Calculated properties

Ce3NdY2N6 [#12] by r2SCAN -> net magnetic moment excluding Nd 4f moments 0.00 μB per formula unit